Calculated properties

surface step (CH₃)₂NNH₂* + O* → CH₃N(CH₂)NH₂* + OH* on the (110) face of molybdenum by rev-vdW-DF2 (remark: this method missed its lab check) -> barrier height from the separately adsorbed reactants 1.31 eV
surface reaction RuCl₄(ads) + AlH₂(ads) → AlH₂Cl(ads) + RuCl₃(ads) on Ru(0001) by rev-vdW-DF2 (remark: this method missed its lab check; further bonds break past the saddle) -> barrier height from the separately adsorbed reactants 0.39 eV